Simulation summary

formula & symmetry & method & result \\
\hline
Ir-Ta-Al compound Ir₂TaAl & P4/mmm & r2SCAN & minimum Ir–Al interatomic distance 2.59 Å; minimum Ir–Ta interatomic distance 2.80 Å \\
Ag-Zn-Al compound AgZn₂Al & Pmmm & r2SCAN & nearest-neighbour Zn–Zn distance 2.63 Å; minimum Ag–Al interatomic distance 2.68 Å \\
Pb₄SnTeS₄ & R3m & r²SCAN+rVV10 & minimum Sn–S interatomic distance 2.91 Å; minimum Pb–S interatomic distance 2.97 Å; minimum Sn–Te interatomic distance 3.12 Å \\
cesium lithium tungsten fluoride (Cs₂LiWF₆) & Pmmn & r²SCAN+U & minimum Li–F interatomic distance 1.94 Å; minimum W–F interatomic distance 2.06 Å; minimum Cs–F interatomic distance 2.95 Å \\
C₂H₅Cu₂N₅O₅S & P2₁/c & r²SCAN+rVV10 & minimum O–H interatomic distance 0.99 Å; minimum N–H interatomic distance 1.01 Å; minimum C–N interatomic distance 1.31 Å; minimum O–S interatomic distance 1.47 Å; minimum Cu–N interatomic distance 1.93 Å; minimum Cu–O interatomic distance 1.94 Å \\
rubidium dysprosium erbium oxide (Rb₃Dy₂ErO₆) & C2/m & r2SCAN & minimum Er–O interatomic distance 2.29 Å; minimum Dy–O interatomic distance 2.31 Å; minimum Rb–O interatomic distance 2.90 Å \\
Cr-Ni-Rh compound Cr₆NiRh₅ & Immm & r2SCAN & minimum Cr–Rh interatomic distance 2.59 Å; minimum Cr–Ni interatomic distance 2.62 Å \\
rubidium mercury scandium chloride (RbHgScCl₆) & P3̄1c & r²SCAN+rVV10 & minimum Sc–Cl interatomic distance 2.50 Å; minimum Hg–Cl interatomic distance 2.67 Å; minimum Rb–Cl interatomic distance 3.23 Å \\
ZrV(PO₄)₃ & R3c & r2SCAN & minimum P–O interatomic distance 1.50 Å; minimum V–O interatomic distance 1.81 Å; minimum Zr–O interatomic distance 2.05 Å \\
strontium palladium copper arsenide (Sr₂PdCuAs₄) & Amm2 & r2SCAN & minimum Cu–As interatomic distance 2.44 Å; minimum Pd–As interatomic distance 2.52 Å; minimum Sr–As interatomic distance 3.23 Å \\
W-Fe-Al compound WFe₆Al₅ & Cmmm & r2SCAN & minimum Fe–Al interatomic distance 2.47 Å; minimum W–Fe interatomic distance 2.51 Å \\
Hf-Zr-Nb-Pd compound HfZrNbPd & P4mm & r2SCAN & minimum Hf–Pd interatomic distance 2.89 Å; minimum Hf–Nb interatomic distance 2.92 Å; minimum Zr–Pd interatomic distance 2.93 Å \\
Sr₅GeSi₂ & I4/mcm & r2SCAN & nearest-neighbour Si–Si distance 2.46 Å; minimum Sr–Si interatomic distance 3.27 Å; minimum Sr–Ge interatomic distance 3.45 Å \\
Mn3CrP6Te2O24 & P1 & r²SCAN+U & minimum P–O interatomic distance 1.49 Å; minimum Mn–O interatomic distance 1.89 Å; minimum Te–O interatomic distance 1.90 Å; minimum Cr–O interatomic distance 1.92 Å \\
calcium nickel germanide (CaNi₄Ge₆) & I4̄2m & r2SCAN & minimum Ni–Ge interatomic distance 2.27 Å; minimum Ca–Ni interatomic distance 3.11 Å \\
NH₄PbI₃ & Pnma & r²SCAN+rVV10 & minimum N–H interatomic distance 1.03 Å; minimum H–I interatomic distance 2.73 Å; minimum Pb–I interatomic distance 3.11 Å \\
thallium holmium fluoride (TlHoF₆) & R3̄ & r2SCAN & minimum Ho–F interatomic distance 2.16 Å; minimum Tl–F interatomic distance 2.16 Å \\
Ti4Ta2Nb & P-1 & r2SCAN & minimum Ti–Nb interatomic distance 2.78 Å; minimum Ta–Nb interatomic distance 2.80 Å \\
Li₂Ge₃Br₈ & C2/m & r²SCAN+rVV10 & minimum Li–Br interatomic distance 2.66 Å; minimum Ge–Br interatomic distance 2.70 Å \\
SrMn2S4 & Fdd2 & r2SCAN & minimum Mn–S interatomic distance 2.31 Å; minimum Sr–S interatomic distance 2.87 Å \\
BaHgNpBr6 & P312 & r²SCAN+rVV10 & minimum Np–Br interatomic distance 2.78 Å; minimum Ba–Br interatomic distance 3.22 Å; minimum Hg–Br interatomic distance 3.47 Å \\
niobium silicide (Nb₅Si₄) & P6₃/mcm & r2SCAN & minimum Nb–Si interatomic distance 2.50 Å; nearest-neighbour Nb–Nb distance 2.66 Å \\
potassium indium vanadium bromide (K₂InVBr₆) & P1̄ & r²SCAN+U+rVV10 & minimum V–Br interatomic distance 2.52 Å; minimum In–Br interatomic distance 3.06 Å; minimum K–Br interatomic distance 3.31 Å \\
Li₃Hg₂SbO₆ & C2/m & r2SCAN & minimum Sb–O interatomic distance 2.00 Å; minimum Li–O interatomic distance 2.04 Å; minimum Hg–O interatomic distance 2.38 Å \\